Calculated properties

Hg3Zn3Se2S4 (P-4m2) was studied in r²SCAN+rVV10, where its density ρ equals 6.44 g/cm³, its energy above the lowest-energy combination of other phases equals 66 meV/atom and its cohesive energy per atom equals 2.63 eV per atom.